DFT results

MgZnCd8Se10 in Pm
functional: PET-OMAD-S (machine-learned potential)
bulk modulus: 51 GPa

WO2Br2 (tungsten(VI) dioxydibromide) in Pmma, two-dimensional (2D) nanosheet, 2-layer-thick film
functional: rev-vdW-DF2
mean distance to the nearest neighbour: 2.086 Å
height between the outermost atoms: 13.50 Å
mean spacing of the layers: 8.564 Å

NbWMoSi6 in Fmm2, (100) surface, 9.1 Å film
functional: GGA-PBEsol
mean distance to the nearest neighbour: 2.558 Å
distance between the film's outermost nuclei: 6.999 Å
shortest distance between two atoms: 2.503 Å

Hf4CN in Cmmm, (010) slab, t_film = 3.8 Å
functional: SevenNet-l3i5 (machine-learned potential)
surface energy: 1.42 J/m2